DFT results

formula	symmetry	system	functional	remark	result
Nb$_{0.5}$Ta$_{0.5}$B$_{2}$	P6/mmm	random alloy	r2SCAN	-	alloy mixing energy E$_{mix}$ -3.5 meV/atom; enthalpic interaction parameter -0.042 eV per shared site; theoretical density 9.57 g/cm³; deviation from Vegard's law, (V − V$_{Vegard}$)/V$_{Vegard}$ 0.0 %
Cd3(AsO4)2	P21/c	In on Cd's site, site 4e at 0.05 0.12 0.16	HSE06	-	(+1/0) level relative to the valence band maximum 3.47 eV; donor ionization energy (+1/0) 0.04 eV
27R-silicon carbide	R3m	phosphorus-for-silicon substitution, 3a position (0, 0, 0.3), optimal growth conditions for forming this defect	r2SCAN with HSE06 band edges	-	defect formation energy at mid-gap 0.08 eV
CaSe2O5	Pbca	C on O's site, site 8c at 0.21 0.21 0.01, in the growth that favours it most	r2SCAN with HSE06 band edges	further charges may be stable	formation energy E$_{f}$ of the defect with charge -2 for a Fermi level at the top of the valence band 11.93 eV
Zn$_{4}$SeS$_{3}$	P$\bar{4}$3m	neutral vacant zinc site, Zn-rich regime	r2SCAN	-	defect formation enthalpy ΔH$_{f}$ 4.31 eV
Ti$_{2}$AlC MAX phase	-	dilute Ru solute	r2SCAN	it replaces Al	solution energy referenced to the solute chemical potential at saturation 1.86 eV; solute relaxation volume -5.6 Å³ per solute atom; solute magnetic moment 0.2 μB
β′-MoO3	P21/c	neutral Mo vacancy, site 4e at 0.46 0.53 0.71, Mo-rich	r2SCAN	-	defect formation enthalpy ΔH$_{f}$ 11.49 eV
Mg$_{2}$(BO$_{3}$)F	Pnma	sulfur-for-fluorine substitution	r2SCAN with HSE06 band edges	further charges may be stable	N$_{unpaired}$ (q = +3) 0.00; N$_{unpaired}$ (q = +1) 0.00; N$_{unpaired}$ (q = 0) 1; N$_{unpaired}$ (q = -1) 0.00